{"compound": "SnHgAg2S4", "space_group": "I-42m", "system": "uniaxial strain ε = -1% along [001]", "method": "vdW-DF2", "volume per atom [Å3/atom]": 28}